DFT results

Compound	Space group	Functional	Remark	Result
γ′-gallium(II) selenide	-	r2SCAN with spin–orbit coupling	-	S$_{a}$ (undoped, 600 K) -948 μV/K; intrinsic Seebeck coefficient along the c axis at 600 K 298 μV/K
Ba$_{2}$InSbSe$_{5}$	Cmc2$_{1}$	r2SCAN with spin–orbit coupling	The undoped crystal's own electrons and holes change the coefficient by 10 μV/K or more up to 10¹⁸ per cm³ at 900 K, and the second set's often at heavier doping and lower temperature too. Those values hang on the gap, and on giving electrons and holes the same relaxation time. r2SCAN usually makes a gap too narrow. HSE06 gives these bands a gap of 1.45 eV	intrinsic Seebeck coefficient along the c axis at 600 K -40 μV/K; intrinsic Seebeck coefficient along the c axis at 900 K 143 μV/K
thorium(IV) selenide	Pnma	HSE06 with spin–orbit coupling	-	undoped Seebeck coefficient at 600 K -2 μV/K
GeHfTe$_{4}$	Cmc2$_{1}$	r2SCAN with spin–orbit coupling	The undoped crystal's own electrons and holes change the coefficient by 10 μV/K or more up to 10¹⁸ per cm³ at 600 K and up to 10¹⁹ at 900 K, and the second set's often at heavier doping and lower temperature too. Those values hang on the gap, and on giving electrons and holes the same relaxation time. r2SCAN usually makes a gap too narrow. HSE06 gives these bands a gap of 0.64 eV	undoped Seebeck coefficient at 300 K 10 μV/K; undoped Seebeck coefficient at 900 K -5 μV/K
PbBi4Te7	P-3m1	HSE06 with spin–orbit coupling	-	undoped Seebeck coefficient at 300 K 8 μV/K; undoped Seebeck coefficient at 600 K 14 μV/K
GePtS$_{3}$	C2/m	HSE06 with spin–orbit coupling	-	S (undoped, highest-σ direction, 900 K) -719 μV/K
InSbTe$_{3}$	P2$_{1}$/m	r2SCAN with spin–orbit coupling	The undoped crystal's own electrons and holes change the coefficient by 10 μV/K or more up to 10²⁰ per cm³ at 300 K, up to 10²¹ at 600 K and up to 10²¹ at 900 K, and the second set's often at heavier doping and lower temperature too. Those values, of which some even have their sign reversed, hang on the overlap, and on giving electrons and holes the same relaxation time. r2SCAN can close a real gap	Seebeck coefficient α without doping (third most conductive axis, T = 600 K) 0 μV/K
Sr3Al2Ge2	Immm	r2SCAN with spin–orbit coupling	The undoped crystal's own electrons and holes change the coefficient by 10 μV/K or more up to 10²¹ per cm³ at 300 K, up to 10²¹ at 600 K and up to 10²¹ at 900 K, and the second set's often at heavier doping and lower temperature too. Those values, of which some even have their sign reversed, hang on the overlap, and on giving electrons and holes the same relaxation time. r2SCAN can close a real gap. HSE06 gives these bands no gap	intrinsic Seebeck coefficient along the c axis at 300 K -8 μV/K
Ba2RhTeO6	R-3m	HSE06 with spin–orbit coupling	-	intrinsic Seebeck coefficient along the c axis at 900 K -179 μV/K
Bi$_{2}$SSe$_{2}$	R-3m	HSE06 with spin–orbit coupling	-	undoped Seebeck coefficient at 900 K -49 μV/K
K5AuAs2	P63/mmc	HSE06 with spin–orbit coupling	-	S$_{a}$ (undoped, 600 K) -676 μV/K; S$_{a}$ (undoped, 900 K) -458 μV/K; intrinsic Seebeck coefficient along the c axis at 600 K -818 μV/K; intrinsic Seebeck coefficient along the c axis at 900 K -564 μV/K
Sn3O4	Pbam	r2SCAN with spin–orbit coupling	The undoped crystal's own electrons and holes change the coefficient by 10 μV/K or more up to 10¹⁸ per cm³ at 900 K, and the second set's often at heavier doping and lower temperature too. Those values hang on the gap, and on giving electrons and holes the same relaxation time. r2SCAN usually makes a gap too narrow. HSE06 gives these bands a gap of 1.77 eV	intrinsic b-axis thermopower at 600 K -179 μV/K